DFT results

Compound & Space group & Functional & Mixing energy relative to Cu2ZnGeSe4 and Cu2CdGeSe4 in the Fmm2 structure [meV atom⁻¹] \\
\hline
ordered Cu2Zn0.5Cd0.5GeSe4 & Amm2, #38 & BEEF-vdW & 3.175 \\